Calculated properties

bare (111)-oriented nickel surface, ordered monolayer of the alkyne C8H6 (R-C≡CH → RCC* + ½ H2, R = phenyl), coverage 3.85 molecules nm⁻², 2 per surface cell | optB88-vdW on rev-vdW-DF2 geometries (remark: this kind of calculation missed its lab check; such changes were mostly too negative; noisy by about 0.05 eV) | ΔΦ: -1.31 eV